DFT results

1. N-for-O substitution in amorphous In-Zn oxide with 1 In to every 2 Zn, averaged across sites: HISS (remark: a learned potential made the glass; not checked against measurements, and a related check on crystals missed; a single hole may be bound too weakly) donor level (+1/0) below E_c 0.88 eV, acceptor level (0/-1) below E_c 0.92 eV, donor level (+1/0) above E_v 2.09 eV, acceptor level (0/-1) above E_v 2.03 eV
2. aqueous reaction Si(NH₂)₃-NHSiF₃ + HF + H₃O⁺ (Si–N cleavage, silicon nitride cluster model), associative reaction path, 1 M etchant as a preformed complex, 3 added explicit waters: ωB97M-V/SMD//B3LYP-D4 (remark: this method missed its lab check) electronic energy of the entrance-channel complex relative to the separated-reactant asymptote -90.2 kJ mol⁻¹, relative electronic energy of TS1 (Si–O formation and H transfer, separated reactants set to zero) -73.9 kJ mol⁻¹, ΔE_elec of the first intermediate (adduct) vs. separated reactants -121.4 kJ mol⁻¹, E_el(TS2, 2 H transfers) − E_el(separated reactants) -120.6 kJ mol⁻¹, electronic energy of the second intermediate (adduct) relative to the isolated reactants -170.2 kJ mol⁻¹, third-step (H transfer) transition-state electronic energy relative to the reactants at infinite separation -148.5 kJ mol⁻¹
3. pristine TiN(100), reaction HfCl4 → HfCl3* + Cl* at a full inhibitor layer of aniline (bound by aniline → C6H6N* + ½ H2; 4.5 per nm²), less one molecule per cell,, 1.78 nm² of surface per supercell: optB88-vdW//r2SCAN+rVV10 (remark: not checked against measurements) ΔE_rxn (separated reactants → adsorbed products) -2.61 eV
4. rutile TiO2 with 2 P for Ti and 2 N for O in 8 formula units, lowest arrangement found, stress-free, space group C2, the ideal rutile cell's axes a ≤ b: r2SCAN+rVV10 (remark: not checked against measurements; the rutile cell is partly reconstructed; undoped rutile TiO2 comes out much too soft; includes local shifts around the defects) polar displacement parallel to a averaged over titanium sites 0.118 Å, mean polar off-centring of titanium along the b axis 0.118 Å, average Ti polar off-centering along c 0.000 Å